First-principles data

Within HSE06-D3(BJ) on r2SCAN+rVV10 geometries, a parallel bilayer of H-WTe2 on ZrS2 in AbC CaC stacking (stacking sequence read from the bottom up, capital letters denote anions, lattice-matched by strain) (remark: not checked against measurements; rough, as the gap is nearly or fully closed; sensitive to the layer spacing, which this method didn't relax) is found to have an energy relative to AbC AbA stacking of 147.48 meV per unit cell.
Within r2SCAN+rVV10, a parallel bilayer of H-WTe2 on HfS2 with its upper layer shifted 1/6 of the cell's long diagonal from AbC CaC stacking (sites lettered from the bottom, anions in capitals, strained to a common lattice, AbC AbA is at 1/3) (remark: not checked against measurements; rough, as the gap is nearly or fully closed) is found to have an energy relative to AbC AbA stacking of 46.01 meV per unit cell, a vdW gap d<sub>vdW</sub> (atomic plane to atomic plane) of 3.628 Å and an electrostatic potential difference (vacuum above minus vacuum below) of 290.2 mV.